Crystal & Symmetry & Case & Functional & Remark & Zero-phonon line (ZPL) for electron capture at q = +2 [eV] & Structural relaxation energy after a defect of charge +2 captures an electron [eV] & Mean phonon energy Eph for capture of an electron by the +2 charge state [meV] & S (Huang–Rhys, lower bound) for e⁻ capture at q = +2 & Classical energy barrier to non-radiative electron capture by the defect in charge state +2 [eV] & PL band maximum ħω_max for radiative capture of a CBM electron in charge state +2 [eV] \\
\hline
BaSr2As2 & P-3m1, no. 164 & As monovacancy & r2SCAN+rVV10 with HSE06 band edges & further charges may be stable & 1.05 & 0.27 & 15 & 17.9 & 0.57 & 0.78 \\